Computed values

* Cu3PS4 (space group Pmn21): SCAN computed band gap 1.43 eV
* antimony sulfide bromide (SbSBr) (space group No. 62): DFT-PBE computed band gap 1.69 eV [experiment: optical gap 2.2 eV (approximate, light absorption)]
* YCl3 (space group C2/m): DFT (LDA) computed band gap 4.26 eV
* titanite-type CaSi2O5 (space group C2/c): r2SCAN0 computed band gap 8.35 eV